Calculated properties

NbI5 + Al(C2H5)3 → Nb(C2H5)I4 + Al(C2H5)2I ligand-exchange transition state in the gas phase, S = 0 pathway, step 1 of 2 by ωB97X-D3(BJ) => r(Nb–I) of the scissile bond 2.66 angstrom, Mayer bond order of the Nb–I bond broken in the reaction 1.17, r(Al–C) of the scissile bond 1.98 angstrom, Mayer bond order of the Al–C bond broken in the reaction 1.00, Nb–C distance (bond formed in the reaction) 3.63 angstrom, bond order (Mayer) of the Nb–C bond formed on going from reactants to products 0.05